Simulation summary

formula, space group, case, theory, remark, result, experiment
Cu2NiSiO5, C2/m, -, r²SCAN+U, -, volume per atom 11.3 Å3/atom, -
LiMg3Pb2, Pn-3m, -, r2SCAN meta-GGA, -, D_calc 5.22 g cm⁻³; decomposition energy ΔEd (compound minus competing phases) 46 meV atom⁻¹; cohesive energy Ec 2.24 eV/atom; electronic density of states at the Fermi level N(EF) 0.43 per eV per atom, -
Sr4GeP4, P-43n, -, r²SCAN+rVV10, -, shear modulus 33 GPa; elastic modulus (E) 82 GPa, -
CdIn2Se4, P-3m1, temperature: 300, Boltzmann equation in the hybrid HSE06+D3, -, "mean relative phonon linewidth at room temperature (BTE, HSE06) 8.35 %", -
spinel ZnIn2O4, Fd-3m, "temperature: 300, mass of: In, mass: 27.0", "Boltzmann equation in r²SCAN, with In's mass set to 27", -, "κl,avg (300 K, BTE, r2SCAN, mass of one element modified) 19.02 W/mK; largest principal value of the r2SCAN BTE lattice thermal conductivity tensor at room temperature with the mass of one element artificially altered 19.02 W/mK; lattice thermal conductivity along the least conductive direction at room temperature (BTE, r2SCAN, one element's atomic mass modified) 19.02 W/mK; r2SCAN-BTE phonon thermal conductivity anisotropy factor (highest/lowest direction) at room temperature after changing the atomic mass of one element 1.00; direction-averaged κL at room temperature without isotope scattering (r2SCAN phonon BTE, modified atomic mass for one element) 19.28 W/mK; r²SCAN BTE mode-averaged phonon linewidth normalized by frequency at room temperature with mass substitution on one element 1.52 %", -
Mo3B2, P4/mbm, -, r2SCAN meta-GGA, -, volume per atom 11.4 Å3/atom, -
CuCrO4, P-1, "temperature: 300, grain: 20", "Boltzmann equation in PET-OMat, on a structure that the potential relaxed and DFT didn't", without scattering by spins, "MLIP-BTE ⟨κ_lat⟩ at room temperature 2.62 W/mK; MLIP-BTE lattice thermal conductivity κL in the best-conducting direction at room temperature 3.76 W/mK; MLIP-BTE phonon thermal conductivity at room temperature, minimised over all directions 1.03 W/mK; MLIP-based Boltzmann-transport lattice thermal conductivity anisotropy (highest/lowest direction) at room temperature 3.64; average lattice thermal conductivity without isotope scattering at room temperature from the Boltzmann transport equation with a machine-learned interatomic potential 2.62 W/mK; κL along a at room temperature (MLIP, BTE) 1.78 W/mK", -
chalcopyrite CdGeP2, -, temperature: 300, HSE06 hybrid DFT, -, "κL along the highest-κL direction (BTE, HSE06, 300 K) 15.59 W/mK; mean phonon thermal conductivity κph at room temperature for isotopically pure material (Boltzmann transport, HSE06) 16.15 W/mK; fractional four-phonon scattering rate Γ4/Γ_tot of heat-carrying phonons at room temperature from the HSE06 Boltzmann transport equation (BTE) 10.4 %; thermal-conductivity-weighted median phonon mean free path at room temperature from HSE06 BTE calculations 391.5 nm; phonon thermal conductivity along a at room temperature from the BTE with HSE06 force constants 15.59 W/mK; lattice thermal conductivity along the b axis at room temperature from the Boltzmann transport equation with HSE06 15.59 W/mK", thermal conductivity 11 W/(m K) (298 K)
La2SiP, Cmcm, -, Boltzmann equation in r²SCAN, "without scattering by electrons; metallic, and in good metals electrons carry most of the heat; the lattice part leaves out scattering by electrons, so may be too high", "κL,max/κL,min at room temperature (r2SCAN, BTE) 3.08; r2SCAN BTE phonon thermal conductivity κph in the direction of poorest heat conduction at room temperature 4.01 W/mK; BTE-calculated mean phonon thermal conductivity κph at room temperature using the r²SCAN functional 9.25 W/mK", -
Zn3BeSe4, P-43m, -, an optimally tuned hybrid with spin-orbit coupling, -, calculated Eg 3.51 eV, -
ZrFeCo, Imma, (001) surface, r2SCAN meta-GGA, -, γ_surf 2.38 J/m^2, -
Y3Pt4Ge6, P21/m, -, "r²SCAN, from the optical spectrum", -, ħω_p (Drude) 3.81 eV, -